Calculated properties

r2SCAN meta-GGA gives a Rh2NiIn3(10-10) slab (No. 164) (3.9 Å thick film) a mean nearest-neighbour distance of 2.595 Å, a height difference between the highest and lowest nuclei in the film of 3.056 Å and a shortest nearest-neighbor distance of 2.516 Å.

r2SCAN meta-GGA predicts that the (11-20) surface of Sc2PAs (P63/mmc) (9.4 Å film) has an E_surf of 1.5 J/m^2.

HSE06 hybrid DFT predicts that Ti substituting for Cu in roquesite (CuInS2) (10% Ti doping) has a total spin moment m_s of the cell of 1 μ_B and a maximum atom-resolved spin moment of 0.905 μ_B.

r2SCAN meta-GGA gives the (100) surface of LaAgCu (C2/m) (8.1 Å film) an electron work function of 2.6 eV.

vdW-DF-cx predicts that a Mn2ZnO6(10-11) slab (No. 162) (11.9 Å thick film) (remark: doubtful: it includes the strain energy of another functional's geometry) has an E_surf of 0.8 J/m^2.

r2SCAN meta-GGA gives orthorhombic CoSe2 (No. 58) a DOS near E_F (about ±0.2 eV) of 0.871 states/eV per atom.

r²SCAN+rVV10 gives Co substituting for Ge in Y2GeO5 (No. 15) (substituted fraction x = 1/4) a ΔE_sub of 3.3 eV.

DFT-LDA predicts that a 2D form of Hf2PSe2 (No. 166) (thickness 1 layer) has a DOS near E_F (about ±0.2 eV) of 0.303 states/eV per atom.